{"formula": "SiHF* → SiF* + H* on Mo(111)", "xc": "harmonic transition-state theory on rev-vdW-DF2", "remark": "this method missed its lab check on barriers", "log10 of the forward rate constant in s⁻¹ at 200 °C": 11.9, "log10 of the forward rate constant in s⁻¹ at 300 °C": 12.1, "log10 of the forward rate constant in s⁻¹ at 400 °C": 12.3, "log10 k_b (s⁻¹ per site, unit coverages) at 300 °C": 8.4}
{"formula": "rutile TiO2 with 2 Hf for Ti in 8 formula units", "case": "one quasi-random cell, stress-free, space group P1", "xc": "HSE06 on r2SCAN+rVV10 geometries", "remark": "not checked against measurements", "computed bandgap [eV]": 3.73}
{"formula": "wurtzite GaN with Sc on 16.7% of the cation sites, with the dopants filling adjacent basal planes in turn", "case": "stress-free, Ga40Sc8N48 cell", "xc": "r²SCAN", "lattice parameter a [angstrom]": 3.234, "unit-cell parameter c [angstrom]": 5.241}
{"formula": "Ir", "sg": "Fm-3m", "case": "free-standing 0.82 nm diameter [110] nanowire, 10 atoms per repeat", "xc": "RPBE on rescaled r2SCAN geometries", "remark": "this method missed its lab check on elements' work functions", "electron work function [eV]": 5.05}